Simulation summary

[r²SCAN] hcp Pt (space group P6_3/mmc, no. 194): avg. Fermi velocity v_F = 3.972 10⁵ m/s
[PBEsol] AuGaSeTe (space group P4/mmm, no. 123): avg. Fermi velocity v_F = 7.075 10⁵ m/s
[PBEsol] B2 CuZr, (111)-plane biaxial strain: -1%: avg. Fermi velocity v_F = 3.012 10⁵ m/s, strain energy = 2.364 meV/atom, direction-averaged in-plane stress σ_ip (positive for tension) = -1.978 GPa
[r2SCAN+D3(BJ)] Hg (space group P6/mmm, no. 191), +1.6% uniaxial strain parallel to [0001]: avg. Fermi velocity v_F = 9.819 10⁵ m/s
[LDA] HfTiSi2 (space group Cmmm, no. 65), at a pressure of 20 GPa (remark: doubtful): avg. Fermi velocity v_F = 4.783 10⁵ m/s
[PBE] Cu3Au-type PdCu3, P4/mmm (form 2) before relaxation (remark: doubtful): avg. Fermi velocity v_F = 6.314 10⁵ m/s
[WC] LiRhPtBi (space group F-43m, no. 216): avg. Fermi velocity v_F = 2.837 10⁵ m/s
[PBE] CuGaOSe (space group P3m1, no. 156), lattice parameters set to CuGaOTe values (remark: doubtful): avg. Fermi velocity v_F = 3.280 10⁵ m/s
[LDA] InGaNSb (space group P3m1) (remark: doubtful): avg. Fermi velocity v_F = 4.328 10⁵ m/s
[AM05] B2 LiAu (remark: doubtful): avg. Fermi velocity v_F = 8.752 10⁵ m/s
[SCAN] In2Cu (space group P4/mmm, no. 123), at a pressure of 20 GPa (remark: doubtful): avg. Fermi velocity v_F = 11.99 10⁵ m/s
[PBEsol] Nb2CN (space group P4/mmm, no. 123), sheared by +1.5% between the [110] and [001] axes: avg. Fermi velocity v_F = 7.957 10⁵ m/s, strain energy = 1.084 meV/atom, σ_shear = 2.167 GPa
[PBEsol] CuGa (space group P4/mmm, no. 123) (remark: doubtful): avg. Fermi velocity v_F = 10.17 10⁵ m/s
[PBEsol] MoAlN2 (space group P4/mmm, no. 123), lattice parameters set to MoVN2 values: avg. Fermi velocity v_F = 5.595 10⁵ m/s
[RPBE+SOC] GeSb (space group Fm-3m, no. 225): avg. Fermi velocity v_F = 13.65 10⁵ m/s
[r2SCAN+rVV10] Ag3Sb (space group Pm-3m, no. 221) (remark: doubtful): avg. Fermi velocity v_F = 10.83 10⁵ m/s
[r²SCAN] hcp Ir (space group P6_3/mmc, no. 194) (remark: doubtful): avg. Fermi velocity v_F = 5.389 10⁵ m/s
[PBE] hcp Mg (space group P6_3/mmc, no. 194), at a pressure of 4 GPa (remark: doubtful): avg. Fermi velocity v_F = 9.059 10⁵ m/s
[r²SCAN] ZrN (space group P6_3/mmc, no. 194), (0001)-plane biaxial strain: +1.6% (remark: doubtful): avg. Fermi velocity v_F = 4.618 10⁵ m/s
[r²SCAN] Au2SnBi (space group P-6m2, no. 187) (remark: doubtful): avg. Fermi velocity v_F = 8.552 10⁵ m/s
[PBE] CuTi (space group Cmcm, no. 63) (remark: doubtful): avg. Fermi velocity v_F = 2.487 10⁵ m/s
[revPBE] MgGePBi (space group R3m, no. 160): avg. Fermi velocity v_F = 7.145 10⁵ m/s
[WC] AuNi (space group P4/mmm, no. 123) (remark: doubtful): avg. Fermi velocity v_F = 2.660 10⁵ m/s
[revPBE] L12 Fe3Pd (remark: doubtful): avg. Fermi velocity v_F = 2.722 10⁵ m/s